Within mBEEF, the MnIr2Al3 (101) surface (space group P4/mmm, tetragonal) (11.2 Å thick layer) (remark: doubtful: it includes the strain energy of another functional's geometry) is found to have a surface energy γ of 2.52 J m-2.

Within MACE-MPA-0 (machine-learned potential), the CrTiHfN3 (11-20) surface (space group P3m1, trigonal) (9.2 Å thick layer) (remark: not the ground state) is found to have a surface energy γ of 2.19 J m-2.